{"formula": "RaNiCl6", "sg": "R-3m, no. 166", "xc": "HSE06", "calculated bandgap [eV]": 1.36}
{"formula": "Cr4AlN3", "sg": "P63/mmc", "case": "on the lattice of Ti4AlN3", "xc": "HSE06", "calculated bandgap [eV]": 0.00}
{"formula": "MgPbSnSe3", "sg": "P3m1, no. 156", "xc": "evGW0@r2SCAN", "calculated bandgap [eV]": 0.53}
{"formula": "MnCo2Sn", "sg": "Fm-3m", "case": "+3% uniaxial strain along [110], other dimensions held", "xc": "PBEsol", "calculated bandgap [eV]": 0.00}
{"formula": "CdSnBr6", "sg": "R-3, no. 148", "xc": "HSE06", "calculated bandgap [eV]": 1.98}
{"formula": "MgZnGa2Al2O8", "sg": "Imm2, no. 44", "case": "(001)-plane biaxial strain: -1.5%, cell clamped out of plane", "xc": "evGW0@r2SCAN", "calculated bandgap [eV]": 6.68}
{"formula": "HfTiTl4Al6", "sg": "I-42m, no. 121", "xc": "r2SCAN", "calculated bandgap [eV]": 0.00}
{"formula": "Ru3GaGe2", "sg": "P6/mmm", "case": "P6/mmm order with 60% unlike pairs", "xc": "HSE06", "calculated bandgap [eV]": 0.00}
{"formula": "NaHg2GaS4", "sg": "I-42m, no. 121", "xc": "HSE06", "calculated bandgap [eV]": 1.75}
{"formula": "CuSeO3 (copper(II) selenite)", "sg": "P21/m, no. 11", "case": "at the lattice parameters of AgSeO3", "measured": "unstrained CuSeO3 (phase not stated): band gap = 3.9 eV", "xc": "PBEsol+DMFT", "calculated bandgap [eV]": 1.91}
{"formula": "SnCl3Br", "sg": "Pmn21", "case": "at 0.5 GPa", "xc": "HSE06+D3", "calculated bandgap [eV]": 4.34}
{"formula": "Zn4MnSe4Te", "sg": "I-4, no. 82", "xc": "PBEsol0", "calculated bandgap [eV]": 2.74}
{"formula": "Ba3PSb", "sg": "Pmmn, no. 59", "xc": "PBEsol", "calculated bandgap [eV]": 0.45}
{"formula": "CuSnCl3", "sg": "Pm, no. 6", "xc": "HSE06", "calculated bandgap [eV]": 3.35}
{"formula": "NiAg6", "sg": "I4/mmm, no. 139", "xc": "HSE06", "calculated bandgap [eV]": 0.00}
{"formula": "FrCrS2", "sg": "R-3m, no. 166", "case": "collinear uudd ordering", "xc": "PBEsol", "calculated bandgap [eV]": 0.90}